First-principles data

Calculations on Li2CuAu3Sn2 in P3m1 with r²SCAN yield a D_calc of 10.45 g/cm3, a formation energy ΔE_cp relative to the most competing phases of 24 meV/atom, a cohesive energy of 3.29 eV atom⁻¹ and a DOS at E_F of 0.22 per eV per atom.
With GGA-PBE, we obtain for ZrMn₆Sn₆ in P6/mmm, hexagonal a D_calc of 8.31 g/cm3, a formation energy ΔE_cp relative to the most competing phases of 23 meV/atom, a cohesive energy of 3.82 eV atom⁻¹ and a DOS at E_F of 0.28 per eV per atom.
Calculations on LiCuGe in P-6m2, hexagonal (no spin) with r²SCAN yield a D_calc of 5.58 g/cm3, a cohesive energy of 3.31 eV atom⁻¹ and a DOS at E_F of 0.26 per eV per atom.
Calculations on CaCdSb2 in Imm2 with r2SCAN+rVV10 yield a D_calc of 6.03 g/cm3, a formation energy ΔE_cp relative to the most competing phases of 27 meV/atom, a cohesive energy of 2.90 eV atom⁻¹ and a DOS at E_F of 0.11 per eV per atom.
Calculations on Ni₃AuSb₈ in R-3, rhombohedral with r²SCAN yield a D_calc of 8.63 g/cm3, a formation energy ΔE_cp relative to the most competing phases of 19 meV/atom, a cohesive energy of 3.29 eV atom⁻¹ and a DOS at E_F of 0.32 per eV per atom.
Calculations on Na₃LaP₂ in P-3m1, trigonal with r²SCAN yield a D_calc of 3.33 g/cm3, a formation energy ΔE_cp relative to the most competing phases of 61 meV/atom and a cohesive energy of 3.18 eV atom⁻¹.
Calculations on Cu2BeBr4 in I-42m with r²SCAN yield a D_calc of 4.54 g/cm3, a formation energy ΔE_cp relative to the most competing phases of 28 meV/atom and a cohesive energy of 3.10 eV atom⁻¹.
Calculations on CsRbBr₂ in Fm-3m, cubic with r2SCAN+rVV10 yield a D_calc of 4.30 g/cm3, a formation energy ΔE_cp relative to the most competing phases of 10 meV/atom and a cohesive energy of 3.15 eV atom⁻¹.